Computed values

We ran MS0 on Cd2Be3Te5 (I-4m2, No. 119) (remark: doubtful: it includes the strain energy of another functional's geometry) and found that its heat of formation is -0.4 eV per atom.